Calculated properties

LaRuRhSiP (C2) was studied in MACE-MPA-0 (machine-learned potential), where its energy of mixing from LaRu2SiP and LaRh2SiP in the I4mm structure equals -15.43 meV/atom.